* CaFeSn(PO$_4$)$_3$ (R3c, rhombohedral): r2SCAN+U V$_{zz}$ at the Ca nucleus -5.00 ×10²¹ V/m², Ca-site field-gradient asymmetry parameter 0.00, absolute value of eQV_zz/h at the calcium nucleus 4.93 MHz, maximum calcium nuclear quadrupole resonance (NQR) frequency 1.06 MHz, V$_{zz}$ at the Fe nucleus 0.58 ×10²¹ V/m², Fe-site field-gradient asymmetry parameter 0.00
* K$_3$AgCo$_2$Br$_8$ (P$\bar{3}$m1, trigonal): r2SCAN+U+rVV10 calculated electronic band gap 2.51 eV
* Hf$_4$RuRh$_3$ (I4/mmm, tetragonal): r2SCAN average QTAIM atomic volume of Hf 13.2 Å3, average QTAIM atomic volume of Ru 21.2 Å3, average QTAIM atomic volume of Rh 21.0 Å3
* Li2(OH)Cl (P4mm): r2SCAN+rVV10 energy above the hull (EAH) 6 meV atom⁻¹, cohesive energy (E$_{coh}$) 3.80 eV/atom, density 1.96 g cm⁻³
* Li2AgZnF8 (Cmmm): r2SCAN position of the reflectivity dip 480 nm, reflectivity at the dip wavelength 10 %
* Ti$_3$Ir$_4$Al$_8$ (Fm$\bar{3}$m, cubic): r2SCAN modulus of elasticity in shear 103 GPa, Young's modulus E 258 GPa, Poisson ratio 0.26, density 8.41 g cm⁻³, inverse volume compressibility 176 GPa, universal anisotropy index A^U 0.15
* Li$_2$UN$_2$ (P$\bar{3}$m1, trigonal): HSE06 calculated minimum direct band gap 2.03 eV
* CrTe2 (P63mc): r2SCAN+rVV10 (remark: metallic, and in good metals electrons carry most of the heat) bulk/shear modulus ratio 2.74, longitudinal wave velocity 2.93 km/s, transverse acoustic velocity 1.45 km/s, v$_m$ 1.63 km/s, Debye temp. 163 K, minimum lattice thermal conductivity κ$_{min}$ 0.37 W/m·K